Q: What does DFT-PBEsol give for V2In2C (P6_3/mmc)?
A: The volume per atom is 15.2 Å3/atom.